First-principles data

FrYbTe2 (#166); hybrid DFT (HSE06); calculated band gap 0.66 eV
Li3FeV(PO4)2F2 (#2); hybrid DFT (HSE06); calculated band gap 1.97 eV
Pr2SnI2 (#164); hybrid DFT (HSE06) (remark: 4f levels left out); calculated band gap 0.18 eV
Ti4VRu3 (Pmmm); DFT (r2SCAN); calculated band gap 0.00 eV
C4H9NO2S (P-1); hybrid DFT (HSE06); calculated band gap 5.63 eV
Zn3Po2Se (Cc); r²SCAN+rVV10; calculated band gap 0.54 eV
Ba2VSe4 (#11); hybrid DFT (HSE06); calculated band gap 1.33 eV
Th2RuBr2 (#166); hybrid DFT (HSE06); calculated band gap 0.00 eV